{"formula": "amorphous InGaZnO4 (cooled at 3 K/ps)", "case": "In atom (bonded to 4 O and 1 H; to 4 O without the defect; 1.85 Å from the defect) at an O vacancy holding one H (charge -1; as H on metal; the missing O was bonded to 2 Ga and 1 Zn; nearest metals Zn at 1.4 Å, Ga at 1.4 Å, Ga at 2.0 Å, Zn at 3.4 Å and Zn at 3.7 Å)", "xc": "r²SCAN", "remark": "such values missed their lab check, which had only other elements; a learned potential made the glass; it may ionize in a larger cell; metals trap two of the electrons, and in HSE06 such forms are almost never as stable as charge +1", "quadrupole coupling constant C_Q of ¹¹⁵In [MHz]": 303, "EFG asymmetry parameter η": 0.41}